Computed values

Formula; Space group; Case; Functional; Remark; Result
Ga4N2PAs; I-42m; -; HSE06; -; formation energy -0.21 eV per atom
Hf4Ti4BiAsSb2; Amm2; -; PBEsol; -; B0 131 GPa
zircon-type VBiO4; -; (001) in-plane biaxial strain of +0.8%; LMBJ; -; calculated Eg 3.17 eV
fluorite-type In2Pt; -; +1.5% shear, axes [110] and [001]; SevenNet-l3i5 (machine-learned potential); -; lowest zone-centre optic mode frequency (negative when imaginary) 111.9 cm-1
InCuOS; R-3m; -; r²SCAN; -; "crystallographic density Dx 6.438 g/cc; mean nearest-neighbour (NN) spacing 2.277 Å; lattice parameter along the a axis 3.680 Å; unit cell dimension c 29.89 Å; mean distance d_avg of the 4 nearest atoms from the In site 2.211 Å"
Hf2Ti2P; P-3m1; -; r²SCAN; doubtful: the average over energy may be far from the value at the Fermi level itself, and can even change the other way; electronic density of states near the Fermi level (within about 0.2 eV) 0.879 states/eV per atom
Pb2MgSSe2; P3m1; -; r²SCAN; -; average electron effective mass 0.27 m₀
Bi4SnO7; P-3m1; -; rVV10; -; "electronic density of states near the Fermi level (within about 0.4 eV) 0.118 states/eV per atom; c11 136.5 GPa; c12 76.57 GPa; c13 27.83 GPa; c33 49.70 GPa; c44 5.37 GPa"
KGeSb; P63mc; -; PBEsol+D3; doubtful; average electron effective mass 0.24 m₀
Zn4TeSe3; Pm-3m; -; PET-OMat-S (machine-learned potential); -; B0 52 GPa
Ca4GeTe5; I4; -; HISS+SOC; -; calculated Eg^dir 2.812 eV
AlGa4P2As3; R3m; (0001) in-plane biaxial strain of -3%; SevenNet-l3i5 (machine-learned potential); -; lowest zone-centre optic mode frequency (negative when imaginary) 42.18 cm-1
ZrS2; C2/m; -; PET-MAD-S 1.6+D3(BJ) (machine-learned potential); -; ω_max(Γ) of the simulation cell 352.5 cm-1
Rb2SCl6; Fm-3m; on the lattice of Rb2SeCl6; mTASK; -; calculated Eg 2.91 eV
BeH2; I-42d; under uniaxial strain of -3.6% in the [100] direction; PBEsol; -; "strain energy Es 2.241 meV per atom; applied uniaxial stress (σ > 0 for tension) -2.285 GPa"
BiSb3Se6; Pmn21; -; PET-OMat-S+D3(BJ) (machine-learned potential); -; mean atomic volume 26.6 Å^3/atom